Calculated properties

r2SCAN predicts that an O atom (bonded to 2 In and 1 Ga; 2.81 Å from the defect) at an O vacancy holding one H (charge -1; as H on metal; the missing O was bonded to 3 In and 1 Zn; nearest metals Zn at 1.7 Å, In at 1.9 Å, In at 2.0 Å, In at 2.4 Å and Ga at 3.7 Å) in amorphous InGaZnO_x (In/Ga/Zn molar ratio 2/1/1) (remark: such values missed their lab check; a learned potential made the glass; it may ionize in a larger cell; metals trap two of the electrons, and in HSE06 such forms are almost never as stable as charge +1; the sign means little, as η is near 1) has a ¹⁷O QCC (C_Q) of 4.51 MHz and a η (EFG) of 0.96.
r2SCAN predicts that an O atom (bonded to 3 In and 1 Zn; 3.44 Å from the defect) at an O vacancy (charge 0; the missing O was bonded to 4 In; nearest metals In at 1.4 Å, In at 2.0 Å, In at 2.4 Å, In at 2.8 Å and Zn at 3.7 Å) in a-InZnO (In:Zn = 2:1) (remark: such values missed their lab check; a learned potential made the glass) has a ¹⁷O QCC (C_Q) of -1.75 MHz and a η (EFG) of 0.86.